Computed values

crystal, symmetry, system, method, remark, result
NaPr(SeO4)2, P-1, -, r²SCAN, -, one-dimensional rms displacement of Na atoms at 0 K 0.079 Å; one-dimensional rms displacement of Pr atoms at 0 K 0.034 Å; one-dimensional rms displacement of Se atoms at 0 K 0.038 Å; one-dimensional rms displacement of O atoms at 0 K 0.065 Å
tetragonal PtZn3, No. 139, -, PBEsol + spin-orbit coupling, -, free-carrier plasma frequency 6.3 eV; root mean square electron velocity on the Fermi surface 0.96 ×10⁶ m/s; density of states at the Fermi level for both spins 0.23 per eV per atom; Eliashberg coupling constant λ 0.35; λtr 0.38; phonon energy ħω where cumulative λtr(ω) reaches λtr/2 9.6 meV
monoclinic CaTeO3, No. 4, -, r²SCAN, signs depend on the cell's orientation, electro-optical coefficient r32 -2.03 pm/V; electro-optical coefficient r22 -1.84 pm/V; electro-optical coefficient r43 -1.27 pm/V; electro-optical coefficient r41 0.81 pm/V; electro-optical coefficient r61 -0.63 pm/V; electro-optical coefficient r52 0.39 pm/V
KClO3 phase II, No. 160, -, r²SCAN, -, ω_max 1027 cm⁻¹; maximum ωLO(Γ) 1027 cm⁻¹; centroid of the phonon DOS 364 cm⁻¹; first-moment Debye temperature 699 K; largest gap in the phonon spectrum 309 cm⁻¹; ZPVE 67.7 meV atom⁻¹
cubic ScCu4In, No. 216, holes, HSE06 + spin-orbit coupling, -, "Seebeck coefficient (1e+18 cm⁻³ doping, 600 K) 29 μV/K; Seebeck coefficient (1e+19 cm⁻³ doping, 600 K) 30 μV/K; Seebeck coefficient (1e+20 cm⁻³ doping, 600 K) 46 μV/K; Seebeck coefficient (1e+21 cm⁻³ doping, 600 K) 98 μV/K"
SrSi7P10, P1, electrons, HSE06 + spin-orbit coupling, -, "Seebeck coefficient (1e+18 cm⁻³ doping, 300 K) -414 μV/K; Seebeck coefficient (1e+19 cm⁻³ doping, 300 K) -228 μV/K; Seebeck coefficient (1e+20 cm⁻³ doping, 300 K) -106 μV/K; Seebeck coefficient (1e+21 cm⁻³ doping, 300 K) -35 μV/K"
AlB2-type HfB2, No. 191, -, HSE06 + spin-orbit coupling, -, "S (undoped, 300 K) -10 μV/K; S (undoped, 600 K) -20 μV/K; S (undoped, 900 K) -29 μV/K"
hexagonal Sc10RuAg3, No. 194, -, r²SCAN, -, calculated band-gap energy 0.00 eV